Calculated properties

Task: estimate the r2SCAN meta-GGA result for the (100) surface plane of HgSnAs<sub>2</sub> (I-42d) (remark: perhaps lowered by a distortion).
Answer: surface energy 0.44 J/m²

Q: What does r2SCAN meta-GGA give for Zn<sub>8</sub>(NH<sub>2</sub>)<sub>8</sub>ClF<sub>7</sub> (P1)?
A: The electronic permittivity by r2SCAN is 2.33.

Task: estimate the r2SCAN meta-GGA result for O3-NaRhO<sub>2</sub>.
Answer: energy of formation -1.35 eV per atom

Task: estimate the r2SCAN+rVV10 result for the (11-23) surface plane of In<sub>2</sub>Al<sub>3</sub>BiSb<sub>4</sub> (R3m).
Answer: surface energy 0.68 J/m²

Task: estimate the DFT-LDA result for ScTiH<sub>3</sub> (P4/nmm).
Answer: bulk modulus 124 GPa

Task: estimate the r2SCAN meta-GGA result for the (10-13) surface plane of theta-dinickel silicide (P6<sub>3</sub>/mmc) (non-spin-polarized).
Answer: work function 4.79 eV
In experiments on Ni2Si (Pnma), the work function is 4.94 eV.

Q: What does r2SCAN meta-GGA give for monoclinic TbFe4As3 (C2/m, No. 12)?
A: The volume is 17.0 Å³ per atom.

Task: estimate the r2SCAN meta-GGA result for MnTi4(PO4)6 (R-3).
Answer: shear modulus 58 GPa and Young's modulus 149 GPa

Q: What does HSE06 hybrid DFT give for Cs2InAlSe4 (C2/c)?
A: The calculated least direct gap is 2.85 eV.

Q: What does isotropic Eliashberg theory in r2SCAN give for zirconium dodecaboride (Fm-3m)?
A: The superconducting temperature by isotropic Eliashberg theory is 5.2 K.
In the lab, it shows a superconducting temperature of 5.82 K.

Q: What does r2SCAN meta-GGA give for Sr2ZnReO6 (I4/m)?
A: The density is 7.00 g/cm³, the energy above competing phases is 17 meV/atom, the cohesive energy is 5.34 eV/atom and the states at Fermi level is 0.21 per eV per atom.

Task: estimate the HSE06 with spin-orbit coupling result for PbGeTeSe (R3m).
Answer: share of Rashba's pattern in the valence edge's spins in HSE06 100 %

Task: estimate the r2SCAN+rVV10 result for BeB2Se4 (I-4).
Answer: density 4.88 g/cm³, energy above competing phases 31 meV/atom and cohesive energy 4.28 eV/atom

Q: What does r2SCAN+rVV10 give for Sn<sub>3</sub>Ta<sub>2</sub>O<sub>6</sub> (P6<sub>3</sub>/mcm)?
A: The volume is 16.6 Å³ per atom.

Q: What does r2SCAN meta-GGA give for NaLiBe<sub>2</sub>As<sub>2</sub> (P4/nmm)?
A: The density is 3.46 g/cm³, the energy above competing phases is 18 meV/atom and the cohesive energy is 3.20 eV/atom.

Q: What does r2SCAN+rVV10 give for BaNbVO<sub>6</sub> (Pmc2<sub>1</sub>)?
A: The energy of formation is -2.98 eV per atom.

Task: estimate the HSE06 hybrid DFT result for GdMnFeO5 (Pbam).
Answer: calculated least direct gap 3.07 eV and calculated band gap with spin-orbit coupling 2.38 eV

Task: estimate the r2SCAN meta-GGA result for the (211) surface of LiGa2Al (P4/mmm).
Answer: work function 4.02 eV

Q: What does r2SCAN meta-GGA give for MgZnSb<sub>4</sub> (Pc) (temperature: 300)?
A: The lattice thermal conductivity along c at 300 K by the Boltzmann equation in r2SCAN is 4.01 W/(m K).

Task: estimate the Meep, on r2SCAN with the gap of HSE06 result for MgPdO<sub>3</sub> (R-3) (gap: HSE06).
Answer: mask's difference in best focus between two pitches 9.4 nm and contrast of the mask's dense lines 92.7 %

Q: What does strained cells' levels (r2SCAN, without spin-orbit coupling) give for Tl4Ni3PdO14 (R-3m) (temperature: 900, bands: hse06, carriers: electrons, doping: 19)?
A: The electrons' deformation potential is 3.2 eV.

Task: estimate the r2SCAN meta-GGA result for Li<sub>2</sub>UON<sub>2</sub> (P4/mmm).
Answer: energy of formation -1.55 eV per atom

Task: estimate the SCAN result for Sr2Hg3CdO6 (C2/m).
Answer: density 7.31 g/cm³

Q: What does r2SCAN meta-GGA give for HfZrO (P2<sub>1</sub>/c)?
A: The resistivity at 300 K is 42.4 μΩ cm.

Q: What does DFT (PBEsol) give for TiWGe<sub>2</sub>Si<sub>2</sub> (F222)?
A: The energy of formation is -0.36 eV per atom.

Q: What does HSE06+D3 give for ZnInGaSnP<sub>4</sub> (I-4)?
A: The calculated least direct gap is 1.68 eV.

Task: estimate the r2SCAN meta-GGA result for SrLaC4 (C2/m).
Answer: contrast of the reflectance between polarisations at 555 nm 9 points

Q: What does r2SCAN meta-GGA give for the (11-22) surface plane of Ti<sub>3</sub>N (P6<sub>3</sub>22)?
A: The surface energy is 2.49 J/m².

Q: What does isotropic Eliashberg theory in r2SCAN give for Zr<sub>6</sub>N<sub>5</sub> (I4/mmm)?
A: The superconducting temperature by isotropic Eliashberg theory is 20.7 K.

Task: estimate the PBEsol, with HSE06's band energies result for In2Al3Sb5 (C2) (carriers: electrons) (remark: not converged).
Answer: electron mobility from full matrix elements, along the best axis 2400 cm²/(V s), weighted electron mobility, the mobility times the density-of-states mass to the power 3/2 290 cm²/(V s), momentum relaxation time of electrons 190 fs and electrons' density-of-states mass on HSE06's bands 0.27 mₑ

Task: estimate the r2SCAN+rVV10 result for the (14-50) surface plane of cesium hexabromotantalate(V) (R-3).
Answer: surface energy 0.16 J/m²

Task: estimate the r2SCANh result for Sc<sub>2</sub>WO<sub>6</sub> (P2/c).
Answer: net moment 0.00 μB per atom